Simulation summary

We ran DFT (LDA) on the NaIO3(1 0 0) surface in Pnma (slab thickness = 9.6 Å) (remark: doubtful: it includes the strain energy of another functional's geometry) and found that its surface energy γ is 0.52 J/m^2.

When a (1 0 0)-oriented surface of HfMn2P2 (hafnium manganese phosphide) in I4/mmm (slab thickness = 3.8 Å) is calculated with DFT-PBEsol, the electronic density of states near the Fermi level (within about 0.2 eV) is 0.641 states/eV per atom, the electron spin polarization in an energy window around E_F is -15.34 % and the maximum local spin moment is 2.286 Bohr magnetons.

We ran DFT-PBEsol on a two-dimensional (2D) nanosheet of NaTaOCl4 and found that its conduction band minimum below the vacuum level is 4.99 eV.

We ran DFT-HSE06 on Li2ZnSiS4 in I-4 and found that its calculated minimum vertical band gap is 4.574 eV.

When a neutral interstitial H atom in Al2CO in I-42d (cell size N_atoms = 32) is calculated with SCAN (remark: doubtful), the total magnetic moment per cell is 0.273 Bohr magnetons and the maximum local spin moment is 0.005 Bohr magnetons.

We ran PET-OMAD-S (machine-learned potential) on Al replacing Si (next to 5 Ni and 4 Pt) in PtNi3Si2 (platinum nickel silicide) in P4mm (substitution level 1/8) and found that its substitution energy is 0.18 eV.

We ran HISS on Zr8N3O2 in C2/m and found that its calculated band gap E_g is 0.00 eV.

We ran DFT-r2SCAN on a neutral W antisite on the Nb site (site 1 of 2) in Nb3W4Mo intermetallic in P4/mmm (cell size N_atoms = 32) and found that its mean outward relaxation of the nearest neighbours around the defect is -0.020 angstrom and its maximum displacement of a host atom from its unrelaxed position is 0.021 angstrom.

We ran DFT-PBEsol on a (1 1 0)-oriented surface of Au8Ag3Ga2 intermetallic in Cmmm (slab thickness = 7.0 Å) (remark: doubtful) and found that its electronic density of states near the Fermi level (within about 0.2 eV) is 0.269 states/eV per atom.

We ran HSE12s on a (10-10)-oriented surface of ScPt3Al2 intermetallic in P6_3/mmc (slab thickness = 11.1 Å) and found that its calculated band gap E_g is 0.00 eV.

When Mg6S5Se in R3 is calculated with DFT-r2SCAN, the direction-averaged hole mass m_h (harmonic mean) is 0.809 mₑ.

When a neutral Sb antisite on the In site (site 1 of 3) in In5As2Sb3 in C2/m (30-atom supercell, referenced to the pure elements) is calculated with DFT-HSE06 (remark: doubtful: it includes the strain energy of another functional's geometry), the E_f is 0.31 eV.